Simulation summary

LC-ωPBE-D3(BJ)/SMD//B3LYP-D4 run on Sn–O bond cleavage in Sn(OH)3-OSn(OH)2CH3 (tin-oxo photoresist cluster model) by HF in aqueous solution, extra explicit H2O: 3, etchant: 1 mol/L, path: alternative to lowest found, mechanism: metal binds incoming group first (remark: this method missed its lab check; the metal has fewer neighbors than in many solids, so may react far more easily than its film; the metal may hold too few waters; ωB97M-V's barriers on metals are below measured ones; forms with a further bridge, which can be much lower, were left out) finished: Gibbs energy of activation at 25 °C taken as the largest increase from the reactants or any preceding minimum = 36.9 kJ mol⁻¹
r²SCAN with HSE06 band edges run on Ga3AlP4 [#215], cobalt at an interstitial site, alloy with an ordered atomic arrangement (remark: a lower state may be missing; such peaks were too low in GaN) finished: peak emission energy Eem for hole capture at charge 0 (if radiative) = 1.19 eV
HSE06 run on a Ga vacancy near the interface of pseudomorphic Al0.5Ga0.5N on GaN(0001), 3.6 Å into the GaN from interface 1, the Ga face, (0001), of GaN against Al0.5Ga0.5N, at a site bonded to 4 N (remark: one site in one model; a metastable level; the defect moves or rebonds away from this site; this method missed its lab check) finished: (+3/+2) charge transition level above the VBM of GaN = 0.92 eV, thermodynamic transition level (+3/+2), energy below the conduction band edge of GaN = 2.29 eV, (+3/+2) charge transition level above the VBM of Al0.5Ga0.5N = 1.35 eV, thermodynamic transition level (+3/+2), energy below the conduction band edge of Al0.5Ga0.5N = 2.80 eV
optB88-vdW on rev-vdW-DF2 geometries run on bare rutile SnO2(110), ordered monolayer of C6H6O (R-OH → RO* + H*, R = phenyl, H* on a surface anion), 2.33 molecules per nm², 1 per cell (remark: not checked against measurements; sensitive to the slab's thickness) finished: monolayer formation energy per molecule from the uncoated substrate and the vapor (negative values favorable) = -2.41 eV
r²SCAN on HSE06 geometries run on beta-gallia, substitutional magnesium impurity at the gallium site adjacent to a substitutional indium impurity at the gallium site, charge +1, spin 1, on the Ga site with 6 O at a mean 2.00 Å and the Ga site with 6 O at a mean 2.00 Å, about C1 symmetry, nucleus: Mg with 6 O at 1.96 to 2.15 Å, part of the defect, 2.15 Å from the atom with the most spin (remark: the isotropic part lacks core polarization) finished: isotropic hyperfine constant a(²⁵Mg) = 1.93 MHz, axial component b of the ²⁵Mg hyperfine tensor (A∥ = A_iso + 2b) = 0.09 MHz
TASK run on C on Si's site near the interface of nitrided SiO2 on the polar faces of 4H-SiC, nitrided SiO2/4H-SiC interface 1 (Si face, (0001)), 0.7 Å into the 4H-SiC (remark: one site in one model; the same calculation in HSE06 missed its lab check) finished: position of the +1/0 charge transition level relative to the valence-band maximum of 4H-SiC = 0.04 eV, position of the 0/-2 charge transition level relative to the valence-band maximum of 4H-SiC = 2.54 eV
HISS run on interstitial H near the Ge(111)/GeO2 interface, 1.2 Å into the amorphous GeO2 from interface 1, bonded to 1 O at charge +1, bonded to 1 O at charge -1, Fermi level at the VBM of Ge, against H2 molecules (remark: one site in one model; not checked against measurements) finished: formation energy of the +1 charge state = -0.29 eV
HISS run on Hf on Si's site near the interface of orthorhombic Hf0.5Zr0.5O2(100) on amorphous SiO2, 1.2 Å into the amorphous SiO2 from interface 2, at a site bonded to 4 O (remark: one site in one model; a metastable level in HSE06; its rebonding leaves an atom further out short of a bond; the same calculation in HSE06 missed its lab check) finished: Fermi energy, from the orthorhombic Hf0.5Zr0.5O2 VBM, at which charge states +1 and 0 are equally stable = 1.32 eV
ωB97X-D3(BJ) run on reactant complex of the gas-phase protolysis MoO2(acac)2 + HN(CH3)2 → MoO2(N(CH3)2)(acac) + Hacac, singlet; Hacac: acetylacetone (enol), acac: acetylacetonate finished: H-O internuclear distance for the bond formed in going from reactants to products = 1.84 Å, H-O Mayer bond order (bond formed by the reaction) = 0.09
r²SCAN ΔSCF run on m-HfO2(010) between two Mo(110) contacts (5.6 extra O/nm²), added O atom (bonded to 1 Hf at 1.98 Å and 2 Mo at 2.00 to 2.06 Å; 1.5 Å outside the electrode's outer plane) at interstitial O (1.5 Å outside the electrode's outer plane) in a stack (remark: atoms' shifts narrowly missed their lab check; one small model of the interface; the shift's zero is unsure by a few tenths of an eV) finished: ΔEB(O 1s) with respect to the mean EB 3 to 5.5 Å from the metal in monoclinic HfO2(010) without the defect = -0.91 eV
ωB97M-V/C-PCM//B3LYP-D4 with no outer waters run on [Cr(H2O)6]³⁺(aq) + Br⁻(aq) ⇌ [CrBr(H2O)5]²⁺(aq) + H2O (remark: the same calculation in ωB97M-V/SMD missed its lab check) finished: binding constant expressed as log10 K at 25 °C = 10.5
RPBE//rev-vdW-DF2 run on CH2NH* → CH2N* + H* on the Al-terminated NiAl(100) surface finished: barrier height from the adsorbed reactant to the transition state = 1.86 eV, transition-state energy relative to the gas-phase reactant = -0.28 eV
HISS run on F-decorated V_S near the interface of h-BN on 1L MoS2, d = 1.5 Å from interface 1 into ML MoS2 (remark: one site in one model; includes a wider rearrangement of the stack; a broken-symmetry spin state; not checked against measurements) finished: binding energy of F relative to a free F atom (positive if bound), charge state -1 before and after binding = 3.48 eV, atomic F binding energy (positive if bound), EF at the CBM of single-layer MoS2 = 3.55 eV
HSE06 run on α-quartz GeO2 [P3121], N on O's site next to N on O's site, charge -1, spin 1/2, about C1 symmetry, nucleus: Ge with 1 N at 1.75 Å and 3 O at 1.77 to 1.79 Å, 4.39 Å from the atom with the most spin (remark: this charge is never the stable one; the isotropic part lacks core polarization) finished: ⁷³Ge A-tensor principal component with the smallest absolute value = -10.8 MHz, intermediate-magnitude principal value of the ⁷³Ge hyperfine tensor = -10.8 MHz, principal ⁷³Ge HFCC of greatest magnitude = -13.2 MHz
r²SCAN+rVV10 run on polar orthorhombic (Pca21) ZrO2, (101) film at +1% biaxial strain, uniform polarization reversal with oxygen crossing the cation planes, through Pbcm (remark: this method missed its lab check; real films switch at far lower fields) finished: intrinsic coercive field from the maximum slope of the switching path, forward = 15.0 MV/cm, intrinsic coercive field for backward switching, from the steepest slope of the energy path = 15.0 MV/cm
HSE06-D3(BJ)//r²SCAN+rVV10 run on glassy ZrF4, reaction Zr(py)2* + 4 F* → Zr vacancy + ZrF4(py)2(g) (py = pyridine) at a top Zr atom (originally bonded to 6 F), surface unit cell of 1.39 nm² (remark: not checked against measurements; one site of one small amorphous model) finished: desorption energy of the etching product = 3.84 eV